DFT results

* Cu3N [P6322], on the lattice of Ni3N: PBEsol DOS within ~0.2 eV of E_F 0.371 states/eV per atom